Calculated properties

At the LAK on r2SCAN geometries level, an O atom (bonded to 2 In and 1 Zn; 3.32 Å from the defect) at an O vacancy with one H 2.5 Å away (charge -1; as H on metal; the missing O was bonded to 4 In; the metals nearest to the vacant site are In at 1.9 Å, In at 2.0 Å, In at 2.5 Å, In at 2.7 Å and Ga at 3.6 Å) in low-density a-InGaZnO$_{4}$ (ρ = 5.53 g/cm³) (remark: such values missed their lab check; a learned potential made the glass; metals trap two of the electrons, and in HSE06 such forms are almost never as stable as charge +1; includes a lasting rearrangement of the glass) shows a quadrupole coupling C_Q of ¹⁷O of 4.29 MHz.
At the r²SCAN level, an O atom (bonded to 1 In and 3 Ga; 3.92 Å from the defect) at an O vacancy holding one H (charge -1; as H on metal; the missing O was bonded to 1 In and 2 Ga; nearest metals Ga at 1.7 Å, In at 1.9 Å, Ga at 2.1 Å, Ga at 3.1 Å and Ga at 3.6 Å) in amorphous indium-gallium oxide (1:5 In:Ga) (remark: such values missed their lab check; a learned potential made the glass; metals trap two of the electrons, and in HSE06 such forms are almost never as stable as charge +1) shows a quadrupole coupling C_Q of ¹⁷O of -2.30 MHz and a field-gradient asymmetry η of 0.17.
According to HSE06 on r2SCAN geometries, an O atom (bonded to 1 In, 1 Ga and 2 Zn at 1.88 to 2.38 Å) in amorphous In-Ga-Zn-O (In:Ga:Zn = 3:2:1) (defect-free, quenched sample 6) (remark: such values missed their lab check; a learned potential made the glass) has a quadrupole coupling C_Q of ¹⁷O of -3.24 MHz.
At the LAK on r2SCAN geometries level, an O atom (of a hydroxyl; neighbours In at 2.21 Å (which has 5 O), In at 2.22 Å (4 O); H at 0.987 Å; 0.99 Å from the defect) at interstitial H (charge -1; as a hydroxyl; nearest metals In at 2.5 Å, In at 2.6 Å, In at 2.8 Å, In at 3.0 Å and In at 3.3 Å) in amorphous In-Ga oxide (In:Ga = 3:1) (remark: such values missed their lab check; a learned potential made the glass; it may ionize in a larger cell; metals trap two of the electrons, and in HSE06 such forms are almost never as stable as charge +1) shows a quadrupole coupling C_Q of ¹⁷O of -4.83 MHz and a field-gradient asymmetry η of 0.64.
According to HSE06 on r2SCAN geometries, an O atom (bonded to 2 Ga and 1 Zn; 2.92 Å from the defect) at an O vacancy (charge 0; the missing O was bonded to 1 In and 3 Ga; nearest metals Ga at 1.4 Å, In at 2.0 Å, Ga at 2.3 Å, Ga at 2.6 Å and Ga at 3.5 Å) in amorphous In-Ga-Zn-O (In:Ga:Zn = 1:2:1) (remark: such values missed their lab check; a learned potential made the glass) has a quadrupole coupling C_Q of ¹⁷O of 5.85 MHz.
According to r²SCAN, an O atom (bonded to 1 In, 1 Ga and 1 Zn; 2.97 Å from the defect) at an O vacancy holding two H (charge 0; as two H on metals; the missing O was bonded to 1 In, 1 Ga and 2 Zn; nearest metals In at 2.1 Å, Zn at 2.1 Å, Zn at 2.1 Å, Ga at 2.5 Å and Zn at 3.4 Å) in amorphous In-Ga-Zn-O (In:Ga:Zn = 1:1:2) (remark: such values missed their lab check; a learned potential made the glass) has a quadrupole coupling C_Q of ¹⁷O of 6.00 MHz and a field-gradient asymmetry η of 0.45.
At the r²SCAN level, an O atom (bonded to 2 In and 1 Zn at 1.88 to 2.13 Å) in amorphous In-Ga-Zn-O (In:Ga:Zn = 3:1:1) (defect-free, quenched sample 8) (remark: such values missed their lab check; a learned potential made the glass) shows a quadrupole coupling C_Q of ¹⁷O of 4.43 MHz and a field-gradient asymmetry η of 0.23.
At the LAK on r2SCAN geometries level, an O atom (bonded to 1 In and 2 Ga; 2.98 Å from the defect) at an O vacancy (charge 0; the missing O was bonded to 2 In and 2 Ga; nearest metals In at 1.9 Å, Ga at 1.9 Å, Ga at 2.4 Å, In at 2.4 Å and In at 3.6 Å) in amorphous In-Ga-Zn-O (In:Ga:Zn = 2:3:1) (remark: such values missed their lab check; a learned potential made the glass) shows a quadrupole coupling C_Q of ¹⁷O of 5.18 MHz.
At the LAK on r2SCAN geometries level, an O atom (bonded to 1 Ga and 3 Zn; 3.40 Å from the defect) at an O vacancy (charge 0; the missing O was bonded to 4 Zn; nearest metals Zn at 1.6 Å, Zn at 1.7 Å, Zn at 1.9 Å, Zn at 2.4 Å and Zn at 3.1 Å) in amorphous Ga-Zn oxide (Ga:Zn = 1:5) (remark: such values missed their lab check; a learned potential made the glass) shows a quadrupole coupling C_Q of ¹⁷O of 4.64 MHz.
At the LAK on r2SCAN geometries level, an O atom (bonded to 2 Ga and 1 Zn; 2.97 Å from the defect) at an O vacancy with one H 2.8 Å away (charge -1; as H on metal; the missing O was bonded to 3 Ga; the metals nearest to the vacant site are Ga at 1.5 Å, Ga at 1.6 Å, Ga at 2.3 Å, Ga at 2.9 Å and Ga at 3.1 Å) in amorphous gallium-zinc oxide (5:1 Ga:Zn) (remark: such values missed their lab check; a learned potential made the glass; metals trap two of the electrons) shows a quadrupole coupling C_Q of ¹⁷O of 5.98 MHz.
At the HSE06 on r2SCAN geometries level, an O atom (bonded to 3 Ga; 3.70 Å from the defect) at interstitial H (charge -1; as H on metal; nearest metals Ga at 1.6 Å, Ga at 1.8 Å, Ga at 2.8 Å, Ga at 2.8 Å and Ga at 3.0 Å) in Ga$_{2}$O$_{3}$ (amorphous) (remark: such values missed their lab check; a learned potential made the glass; usually not the lowest form at this charge; includes a lasting rearrangement of the glass) shows a quadrupole coupling C_Q of ¹⁷O of 4.82 MHz.
According to r²SCAN, an O atom (bonded to 1 In and 3 Zn; 3.51 Å from the defect) at interstitial H (charge +1; as a hydroxyl; nearest metals Zn at 2.4 Å, In at 2.5 Å, Zn at 2.5 Å, In at 2.9 Å and Zn at 3.1 Å) in amorphous indium-zinc oxide (2:1 In:Zn) (remark: such values missed their lab check; a learned potential made the glass; the sign means little, as η is near 1) has a quadrupole coupling C_Q of ¹⁷O of 1.71 MHz and a field-gradient asymmetry η of 0.91.
At the LAK on r2SCAN geometries level, an O atom (bonded to 2 Ga and 1 Zn; 3.56 Å from the defect) at an O vacancy (charge +2; the missing O was bonded to 4 Zn; nearest metals Zn at 2.3 Å, Zn at 2.5 Å, Zn at 2.7 Å, Zn at 2.7 Å and Ga at 3.3 Å) in amorphous gallium-zinc oxide (1:1 Ga:Zn) (remark: such values missed their lab check; a learned potential made the glass) shows a quadrupole coupling C_Q of ¹⁷O of 5.25 MHz.
According to HSE06 on r2SCAN geometries, an O atom (of a hydroxyl; neighbours Ga at 1.86 Å (which has 4 O), Zn at 2.07 Å (5 O); H at 0.969 Å; 0.97 Å from the defect) at interstitial H (charge -1; as a hydroxyl; nearest metals Ga at 2.3 Å, Zn at 2.5 Å, Zn at 3.0 Å, In at 3.2 Å and Zn at 3.4 Å) in amorphous In-Ga-Zn-O (In:Ga:Zn = 1:3:2) (remark: such values missed their lab check; a learned potential made the glass; metals trap two of the electrons, and in HSE06 such forms are almost never as stable as charge +1) has a quadrupole coupling C_Q of ¹⁷O of 7.87 MHz and a field-gradient asymmetry η of 0.75.
At the HSE06 on r2SCAN geometries level, an O atom (bonded to 4 Zn; to 1 In and 4 Zn without the defect; 2.50 Å from the defect) at an O vacancy (charge +2; the missing O was bonded to 3 Zn; nearest metals Zn at 2.1 Å, Zn at 2.2 Å, Zn at 2.8 Å, Zn at 2.8 Å and Zn at 3.2 Å) in amorphous indium-zinc oxide (1:2 In:Zn) (remark: such values missed their lab check; a learned potential made the glass) shows a quadrupole coupling C_Q of ¹⁷O of -1.90 MHz.
According to r²SCAN, an O atom (bonded to 4 In at 2.13 to 2.41 Å) in In$_{2}$O$_{3}$ (amorphous) (defect-free, quenched sample 6) (remark: such values missed their lab check; a learned potential made the glass) has a quadrupole coupling C_Q of ¹⁷O of 2.67 MHz and a field-gradient asymmetry η of 0.59.